Simulation summary

compound  space group  case  method  result
Ca2HfNbN4  P2/m  -  r2SCAN  interband imaginary permittivity ε″ at 0.5 eV 2.6; interband imaginary permittivity ε″ at 0.75 eV 0.86; interband imaginary permittivity ε″ at 1 eV 1.0; interband imaginary permittivity ε″ at 1.25 eV 2.0; interband imaginary permittivity ε″ at 1.5 eV 1.1; interband imaginary permittivity ε″ at 2 eV 0.70
CaLaCr2O6  Pmn21  -  r2SCAN+U  ∂Eg/∂p -10.4 meV/GPa; calculated volume deformation potential of the band gap aV 1.99 eV; calculated aV (lowest direct gap) 1.84 eV; relative change in magnetic moment per unit volumetric strain, (dM/M)/(dV/V) 0.27; K 191 GPa
Li3CeSb2  P-3m1  -  r2SCAN  largest spin magnetic moment in an atom-centered sphere 1.06 Bohr magnetons
Sr2TiPd4Sb3  P-4m2  -  r2SCAN+SOC  magnetic anisotropy constant K -0.035 MJ/m³; E_MAE -0.049 meV per magnetic atom; spin magnetization 0.07 T
LaMg2InGa  I4mm  -  r2SCAN  shear modulus G 40.2 GPa; tensile modulus 97.0 GPa; ν 0.21; ρ 5.00 g cm⁻³; K 55.0 GPa; universal anisotropy index A^U 0.20
Ca4Au5In  P4/mmm  -  r2SCAN  nearest-neighbour Au–In distance 3.01 Å; nearest-neighbour Ca–Au distance 3.09 Å
C10H16Br3HgN  P-1  -  r2SCAN+rVV10  nearest-neighbour H–C distance 1.08 Å; C–C nearest-neighbor distance 1.39 Å; nearest-neighbour N–C distance 1.49 Å; nearest-neighbour Hg–Br distance 2.53 Å
PuCdPN  R-3m  -  r2SCAN  Fermi-level DOS including spin-orbit effects 0.15 per eV per atom
Hf4ZnC3  P63/mmc  -  r2SCAN  unscreened free-carrier plasma energy ħω_p 3.41 eV; lowest principal unscreened plasma frequency 1.81 eV; lowest plasmon excitation energy 17.66 eV; plasmonic figure of merit −ε′/ε″ at 633 nm 0.10; solar absorptance at zero transmittance 48 %; visible light transmission (VLT) through a 10 nm film 43 %
LiTaFeGe  F-43m  Mössbauer hyperfine parameters of 57Fe  r2SCAN  Fe Mössbauer shift δ (w.r.t. alpha-Fe) 0.00 mm/s; Fe Mössbauer ΔEQ 0.00 mm/s
FrMgGaF6  Imma  -  r2SCAN  electron DOS mass mde 0.48 m_0; effective DOS Nc (T = 300 K) 8.4e+18 cm^-3; splitting between the lowest and second-lowest conduction bands 3.00 eV; mh* 12 m_0; hole density-of-states effective mass 16 m_0; effective density of states for holes at T = 300 K 1.5e+21 cm^-3
RbNiPuBr6  P-31c  -  r2SCAN+U  mean Bader atomic volume of rubidium 30.1 Å3; mean Bader atomic volume of nickel 11.5 Å3; mean Bader atomic volume of plutonium 21.7 Å3; mean Bader atomic volume of bromine 39.8 Å3
Y2NiMnO6  P21/c  -  HSE06  calculated smallest valence-to-conduction band separation at the same k-point 3.37 eV
Mn2Ti3O8  C2/m  -  HSE06  magnitude of the largest Mn magnetic moment within atomic spheres 4.23 Bohr magnetons
Mg4Sb2N  I4/mmm  -  r2SCAN  mean Bader atomic volume of magnesium 6.1 Å3; mean Bader atomic volume of antimony 45.5 Å3; mean Bader atomic volume of nitrogen 20.0 Å3
Co4PdPt5  P4/mmm  -  r2SCAN  elastic constant C11 454 GPa; elastic constant C12 92.0 GPa; elastic constant C13 167 GPa; elastic constant C33 316 GPa; elastic constant C44 109 GPa; elastic constant C66 38.3 GPa
BaMnSe2  P21/c  -  r2SCAN+rVV10  Bader partial charge averaged over Ba sites 1.44 e; Bader partial charge averaged over Mn sites 1.08 e; Bader partial charge averaged over Se sites -1.26 e
SrSc2(SeO3)4  P-1  -  r2SCAN shifted to the HSE06 gap  static refractive index n(0) 1.83; electronic dielectric constant 3.36; refractive index at a wavelength of 589 nm 1.86; Δn(λ → ∞) 0.123; optical anisotropy Δn (589 nm) 0.132; νd 38
La5Ru2Pt2  Cmce  -  r2SCAN  plasma frequency 2.23 eV; RMS Fermi velocity 2.67 ×10⁵ m/s; resistivity–mean free path product (ρλ) 29.1 ×10⁻¹⁶ Ω m²; minimum plasma frequency 2.12 eV; plasma frequency along the direction where it is highest 2.33 eV; ρλ along the most favorable axis 26.7 ×10⁻¹⁶ Ω m²
YTiCo2  P4/mmm  -  r2SCAN  Bader partial charge averaged over Y sites 1.38 e; Bader partial charge averaged over Ti sites 1.28 e; Bader partial charge averaged over Co sites -1.33 e
MgZn2S3  Cmc21  -  r2SCAN  electron mass parallel to the c-axis 0.22 m_0; me*[010] 0.25 m_0; electron m* (∥ a) 0.25 m_0
LuCuO2  R-3m  -  r2SCAN  bulk/shear modulus ratio 3.40; longitudinal elastic wave velocity (vl) 4.94 km s⁻¹; speed of sound (transverse waves) 2.27 km s⁻¹; Debye sound velocity vD 2.56 km s⁻¹; Debye temperature TD 313 K; minimum lattice thermal conductivity κ_min 0.89 W/(m K)
Sc6GeAs3S2  C2/m  -  r2SCAN  interband imaginary permittivity ε″ at 3 eV 11; interband imaginary permittivity ε″ at 5 eV 7.8
URhIn5  P4/mmm  -  r2SCAN  E_f -0.42 eV/atom
MgNi2AsO6  P1  -  r2SCAN+U  magnitude of the As quadrupole coupling constant 29.4 MHz; position of the highest-frequency peak in the arsenic NQR spectrum 14.9 MHz
Cu2CdGeTe3S  Cm  -  r2SCAN+rVV10  me* 0.23 m_0
NaCu2NbS4  Ama2  -  r2SCAN  n(Cu 3d) per atom summed over filled states 9.6; band center ε_3d − E_VBM of occupied Cu states -2.12 eV; n(Nb 4d) per atom summed over filled states 4.1; n(S 3p) per atom summed over filled states 4.7; band center ε_3p − E_VBM of occupied S states -3.06 eV
K3NaCr2Cl9  P-3m1  -  r2SCAN+U+rVV10  width of the fully spin-polarized energy window below the VBM 2.04 eV; conduction band edge splitting ΔEc between spin channels 2.16 eV
orthorhombic Bi4Ti3O12  Aea2  -  r2SCAN  mean Bader atomic volume of bismuth 17.7 Å3; mean Bader atomic volume of titanium 7.1 Å3; mean Bader atomic volume of oxygen 12.8 Å3
La2Ag4Al3Sn  P-4m2  -  r2SCAN  elastic constant C11 121 GPa; elastic constant C12 44.5 GPa; elastic constant C13 70.0 GPa; elastic constant C33 109 GPa; elastic constant C44 39.1 GPa; elastic constant C66 32.1 GPa
Y5Co19  R-3m  -  r2SCAN  magnetization M 1.19 μB per atom
Th3Al2  P4/mbm  -  r2SCAN  CIELAB lightness 86; CIELAB red-green coordinate a* 0.00; CIELAB b* -2; chroma (C*ab) 2